According to r2SCAN+rVV10, for the best-conducting or the mean polarisation, Hg3PClF5 [Cm] has a lowest plasmon energy (best-conducting or mean polarization) of 4.39 eV. At the r2SCAN, for the best-conducting or the mean polarisation level, NbC [P63/mmc] shows a lowest plasmon energy (best-conducting or mean polarization) of 2.27 eV. According to r2SCAN, for the best-conducting or the mean polarisation, K4Li5Au [I4/mmm] has a lowest plasmon energy (best-conducting or mean polarization) of 4.23 eV. At the r2SCAN+rVV10, for the best-conducting or the mean polarisation level, LuPtZn [Pnma] (remark: above a zero of ε1 at 3.45 eV that is too damped to count) shows a lowest plasmon energy (best-conducting or mean polarization) of 14.56 eV. At the r2SCAN, for the best-conducting or the mean polarisation level, Ba2MgGa3 [Cm] shows a lowest plasmon energy (best-conducting or mean polarization) of 10.79 eV. At the r2SCAN, for the best-conducting or the mean polarisation level, Th2ScB6C3 [P6/mmm] shows a lowest plasmon energy (best-conducting or mean polarization) of 17.43 eV. According to r2SCAN, for the best-conducting or the mean polarisation, LiMgGa [P3m1] has a lowest plasmon energy (best-conducting or mean polarization) of 12.46 eV. At the r2SCAN, for the best-conducting or the mean polarisation level, LiMg2Ga [Fm-3m] shows a lowest plasmon energy (best-conducting or mean polarization) of 12.21 eV. According to PBEsol, for the best-conducting or the mean polarisation, Li2SnBi [P4/mmm] (wavelength: 633, thickness: 10) has a lowest plasmon energy (best-conducting or mean polarization) of 13.61 eV. At the r2SCAN+rVV10, for the best-conducting or the mean polarisation level, CuTe [F-43m] shows a lowest plasmon energy (best-conducting or mean polarization) of 2.55 eV. At the r2SCAN, for the best-conducting or the mean polarisation level, AgBrCl [P-1] (wavelength: 633, thickness: 10) shows a lowest plasmon energy (best-conducting or mean polarization) of 3.30 eV. At the r2SCAN, for the best-conducting or the mean polarisation level, Bi2SnTe2 [I4/mmm] shows a lowest plasmon energy (best-conducting or mean polarization) of 5.56 eV. According to PBEsol, for the best-conducting or the mean polarisation, YNiBeSi [Cmcm] (wavelength: 633, thickness: 10) has a lowest plasmon energy (best-conducting or mean polarization) of 15.34 eV. At the PBEsol, for the best-conducting or the mean polarisation level, RhPdSi [P-62m] (wavelength: 633, thickness: 10) shows a lowest plasmon energy (best-conducting or mean polarization) of 17.53 eV. At the r2SCAN, for the best-conducting or the mean polarisation level, SrMg3P [Pm-3m] (remark: above a zero of ε1 at 1.24 eV that is too damped to count) shows a lowest plasmon energy (best-conducting or mean polarization) of 11.65 eV. At the PBEsol, for the best-conducting or the mean polarisation level, SrCu2Ga [R-3m] (wavelength: 633, thickness: 10) shows a lowest plasmon energy (best-conducting or mean polarization) of 3.04 eV. According to r2SCAN, for the best-conducting or the mean polarisation, LuPt2Si2 [I4/mmm] (remark: above a zero of ε1 at 2.92 eV that is too damped to count) has a lowest plasmon energy (best-conducting or mean polarization) of 17.11 eV. At the r2SCAN, for the best-conducting or the mean polarisation level, MgHgPb [I4mm] shows a lowest plasmon energy (best-conducting or mean polarization) of 10.67 eV. At the r2SCAN+rVV10, for the best-conducting or the mean polarisation level, ThGeSe [I4/mmm] (wavelength: 633, thickness: 10) shows a lowest plasmon energy (best-conducting or mean polarization) of 17.29 eV. According to PBEsol, for the best-conducting or the mean polarisation, ScTiN2 [R-3m] (wavelength: 555, thickness: 200) (remark: above a zero of ε1 at 1.92 eV that is too damped to count) has a lowest plasmon energy (best-conducting or mean polarization) of 13.19 eV. According to r2SCAN, for the best-conducting or the mean polarisation, CoIrP [F-43m] has a lowest plasmon energy (best-conducting or mean polarization) of 22.76 eV. According to r2SCAN, for the best-conducting or the mean polarisation, SrTl3 [Pm-3m] has a lowest plasmon energy (best-conducting or mean polarization) of 9.91 eV. According to r2SCAN, for the best-conducting or the mean polarisation, YBrF [P4/nmm] has a lowest plasmon energy (best-conducting or mean polarization) of 2.98 eV. According to r2SCAN, for the best-conducting or the mean polarisation, LiMg2Pt3Sb3 [Imm2] has a lowest plasmon energy (best-conducting or mean polarization) of 2.46 eV. At the r2SCAN, for the best-conducting or the mean polarisation level, SrIn [Pm-3m] shows a lowest plasmon energy (best-conducting or mean polarization) of 10.04 eV. At the PBEsol, for the best-conducting or the mean polarisation level, CaIr2Si2 [I4/mmm] (wavelength: 800, thickness: 10) (remark: above a zero of ε1 at 2.11 eV that is too damped to count) shows a lowest plasmon energy (best-conducting or mean polarization) of 17.65 eV. At the r2SCAN, for the best-conducting or the mean polarisation level, ZrCuGe [Pnma] (remark: above a zero of ε1 at 0.72 eV that is too damped to count) shows a lowest plasmon energy (best-conducting or mean polarization) of 17.35 eV. At the PBEsol, for the best-conducting or the mean polarisation level, SrPd2In2 [I4/mmm] (wavelength: 633, thickness: 10) shows a lowest plasmon energy (best-conducting or mean polarization) of 10.06 eV. At the r2SCAN, for the best-conducting or the mean polarisation level, LuMgPd2 [P4/mmm] shows a lowest plasmon energy (best-conducting or mean polarization) of 9.85 eV. At the r2SCAN, for the best-conducting or the mean polarisation level, TlNbS2 [P63/mmc] shows a lowest plasmon energy (best-conducting or mean polarization) of 1.52 eV. According to r2SCAN+rVV10, for the best-conducting or the mean polarisation, Ba7In2SbN2 [Cmmm] has a lowest plasmon energy (best-conducting or mean polarization) of 9.50 eV. According to r2SCAN, for the best-conducting or the mean polarisation, Li2HgGa [F-43m] has a lowest plasmon energy (best-conducting or mean polarization) of 2.20 eV.